First-principles data

With r²SCAN, we obtain for a monoclinic Y2CuAl3(010) slab [Cm, #8] (4.4 Å film) a WF of 4.0 eV.